Computed values

| crystal | system | method | remark | quadrupole coupling C_Q of ²H [MHz] | field-gradient asymmetry η |
|---|---|---|---|---|---|
| amorphous InGaZnO4 | H atom (neighbours In at 1.94 Å (which has 5 O), In at 2.23 Å (5 O); nearest O at 2.65 and 2.76 Å) at an O vacancy holding two H (charge +2; as one H on metal and a hydroxyl; the missing O was bonded to 3 In and 1 Ga; nearest metals In at 2.1 Å, In at 2.2 Å, Ga at 2.3 Å, In at 2.4 Å and Ga at 3.4 Å) | LAK on r2SCAN geometries | such values missed their lab check, which had only other elements; a learned potential made the glass | 0.026 | 0.53 |